Task: estimate the GGA-PBEsol result for a neutral Al-on-As antisite (next to 4 Al) in GaAl3As4 (Amm2) (32-atom cell) (remark: doubtful: the moment doesn't fit the electron count, so bands are partly filled on this k-mesh).
Answer: total magnetic moment per cell 1.284 μB and largest local magnetic moment (spin contribution) 0.116 μB

Task: estimate the GGA-PBEsol result for the neutral germanium vacancy in Ge3 N8 Si3 (R3, #146) (28-atom supercell).
Answer: total magnetic moment per cell 4 μB and largest local magnetic moment (spin contribution) 0.499 μB

Task: estimate the DFT-LDA result for a neutral H interstitial in InGaS2 (P-6m2) (32-atom cell) (remark: doubtful).
Answer: total magnetic moment per cell 0.000 μB and largest local magnetic moment (spin contribution) 0.000 μB

Q: What does SCAN give for a chlorine-on-oxygen substitution (site 1 of 2) in Cs3TaO8 (cesium tantalum oxide) (I-42m, #121) (sublattice concentration 1/16)?
A: The total magnetic moment per cell is 1 μB and the largest local magnetic moment (spin contribution) is 0.454 μB.

Task: estimate the PBE+D3 result for the neutral hydrogen vacancy in strontium dihydride (Fm-3m, #225) (24-atom supercell) (remark: doubtful).
Answer: total magnetic moment per cell 0.181 μB and largest local magnetic moment (spin contribution) 0.019 μB

Q: What does DFT-LDA give for the neutral hydrogen vacancy (1-fold site) in Ba1 H2 Te2 Ti1 (Pmm2, #25) (+0.75% biaxial strain in the (100) plane of the ordered structure, 24-atom supercell)?
A: The total magnetic moment per cell is 0.999 μB and the largest local magnetic moment (spin contribution) is 0.473 μB.

Task: estimate the HSE06 hybrid DFT result for a germanium-on-tin substitution in Cu3Sn4O12 (copper tin oxide) (Im-3, #204) (x_Ge = 25%).
Answer: total magnetic moment per cell 1 μB and largest local magnetic moment (spin contribution) 0.355 μB

Task: estimate the GGA-PBEsol result for the neutral tungsten vacancy in MoWSe4 (molybdenum tungsten selenide) (P-6m2, #187) (24-atom supercell) (remark: doubtful: the moment doesn't fit the electron count, so bands are partly filled on this k-mesh).
Answer: total magnetic moment per cell 0.750 μB and largest local magnetic moment (spin contribution) 0.108 μB

Task: estimate the GGA-PBEsol result for neutral antisite molybdenum on the tellurium sublattice in Mo2 S2 Se1 Te1 (P3m1, #156) (24-atom supercell).
Answer: total magnetic moment per cell 1.999 μB and largest local magnetic moment (spin contribution) 1.469 μB

Task: estimate the GGA-PBE result for Zn substituting for Al in β-AlGaO3 (C2/m) (16.7% Zn).
Answer: total magnetic moment per cell 1 μB and largest local magnetic moment (spin contribution) 0.166 μB

Q: What does GGA-PBE give for Mn substituting for Ru (next to 1 Ge, 6 Ru and 6 Si) in Ru4GeSi3 (R3) (6.25% Mn)?
A: The total magnetic moment per cell is 1 μB and the largest local magnetic moment (spin contribution) is 1.080 μB.

Q: What does PBE+D4 give for a neutral oxygen interstitial in Br2 O11 Te6 (Cmcm, #63) (38-atom supercell)?
A: The total magnetic moment per cell is 2 μB and the largest local magnetic moment (spin contribution) is 1.095 μB.

Task: estimate the PBE+D3(BJ) result for a neutral In vacancy in InGaAl2N4 (P-42m) (32-atom cell).
Answer: total magnetic moment per cell 3 μB and largest local magnetic moment (spin contribution) 0.464 μB

Task: estimate the r2SCAN meta-GGA result for a neutral As vacancy in Al3As2Sb (I-4m2) (30-atom cell).
Answer: total magnetic moment per cell 0.995 μB and largest local magnetic moment (spin contribution) 0.042 μB

Task: estimate the GGA-PBEsol result for the neutral silicon vacancy (site 2 of 4) in C5 Si4 Sn1 (P3m1, #156) (30-atom supercell) (remark: doubtful: the moment doesn't fit the electron count, so bands are partly filled on this k-mesh).
Answer: total magnetic moment per cell 1.118 μB and largest local magnetic moment (spin contribution) 0.240 μB

Q: What does DFT-LDA give for a neutral N vacancy (site 4 of 4) in Ge2SiN4 (Cc) (28-atom cell)?
A: The total magnetic moment per cell is 0.952 μB and the largest local magnetic moment (spin contribution) is 0.410 μB.

Task: estimate the WC result for the neutral silicon vacancy in O4 Si1 Sn1 (Cmmm, #65) (24-atom supercell).
Answer: total magnetic moment per cell 3.989 μB and largest local magnetic moment (spin contribution) 0.553 μB

Q: What does HSE06 hybrid DFT give for the neutral hydrogen interstitial in manganese thiophosphate (C2/m, #12) (30-atom supercell) (remark: doubtful)?
A: The total magnetic moment per cell is 0.500 μB and the largest local magnetic moment (spin contribution) is 4.258 μB.

Q: What does r2SCAN meta-GGA give for an antimony-on-selenium substitution (13-fold site) in La4 O4 Se3 (Amm2, #38) (sublattice concentration 1/9) (remark: doubtful)?
A: The total magnetic moment per cell is 0.333 μB and the largest local magnetic moment (spin contribution) is 0.063 μB.

Task: estimate the mBJ result for a neutral arsenic interstitial in Al2 As1 P1 (R3m, #160) (28-atom supercell) (remark: doubtful).
Answer: total magnetic moment per cell 1 μB

Task: estimate the DFT-LDA result for the neutral strontium vacancy in Ba1 O8 P2 Sr2 (R-3m, #166) (26-atom supercell).
Answer: total magnetic moment per cell 1.997 μB and largest local magnetic moment (spin contribution) 0.242 μB

Q: What does r2SCAN meta-GGA give for the neutral oxygen vacancy (next to 4 Y) in pyrochlore yttrium ruthenate (44-atom supercell) (remark: doubtful)?
A: The total magnetic moment per cell is 14 μB and the largest local magnetic moment (spin contribution) is 1.152 μB.

Q: What does GGA-PBEsol give for a fluorine-on-oxygen substitution (site 5 of 5) in Al2 Ge1 O7 Si1 (Cm, #8) (x_F = 3.57%)?
A: The total magnetic moment per cell is 1 μB.

Q: What does r2SCAN meta-GGA give for a tellurium-on-bromine substitution in gold monobromide (Fddd, #70) (biaxial ε∥ = +2% on (110), doping level 1/16)?
A: The total magnetic moment per cell is 1 μB and the largest local magnetic moment (spin contribution) is 0.306 μB.

Q: What does PBE+D3 give for the neutral carbon vacancy (site 5 of 6) in C6 Pb1 Si5 (P3m1, #156) (36-atom supercell) (remark: doubtful)?
A: The total magnetic moment per cell is 0.253 μB and the largest local magnetic moment (spin contribution) is 0.062 μB.

Q: What does DFT-LDA give for a sulfur-on-iodine substitution in Cl1 I2 K3 (P-3m1, #164) (sublattice concentration 1/8)?
A: The total magnetic moment per cell is 1 μB and the largest local magnetic moment (spin contribution) is 0.859 μB.

Task: estimate the mBJ result for an iron-on-nickel substitution (site 3 of 3) in trinickel tellurate (R3, #146) (sublattice concentration 1/12).
Answer: total magnetic moment per cell 10.07 μB and largest local magnetic moment (spin contribution) 3.850 μB

Task: estimate the GGA-PBE result for a bromine-on-sulfur substitution in chalcopyrite copper aluminum sulfide (sublattice concentration 1/16) (remark: doubtful).
Answer: total magnetic moment per cell 0.093 μB and largest local magnetic moment (spin contribution) 0.004 μB

Q: What does DFT-LDA give for Ni substituting for Al in GaAlP2 (R3m) (1 in 7) (remark: doubtful: the moment doesn't fit the electron count, so bands are partly filled on this k-mesh)?
A: The total magnetic moment per cell is 2.777 μB and the largest local magnetic moment (spin contribution) is 1.094 μB.

Task: estimate the r2SCAN meta-GGA result for the neutral gallium vacancy (next to 3 As and 1 P) in Al1 As1 Ga3 P3 (P3m1, #156) (32-atom supercell) (remark: doubtful: the moment doesn't fit the electron count, so bands are partly filled on this k-mesh).
Answer: total magnetic moment per cell 1.149 μB and largest local magnetic moment (spin contribution) 0.309 μB

Task: estimate the GGA-PBE result for a sulfur-on-nitrogen substitution (next to 3 Al and 1 In) in ScIn3Al2N6 (scandium indium aluminum nitride) (P3m1, #156) (sublattice concentration 1/24) (remark: doubtful: the moment doesn't fit the electron count, so bands are partly filled on this k-mesh).
Answer: total magnetic moment per cell 0.544 μB and largest local magnetic moment (spin contribution) 0.022 μB

Q: What does optB88-vdW give for a boron-on-silicon substitution (site 1 of 2) in Ge1 O8 Si3 (C2, #5) (sublattice concentration 1/6)?
A: The total magnetic moment per cell is 1 μB and the largest local magnetic moment (spin contribution) is 0.263 μB.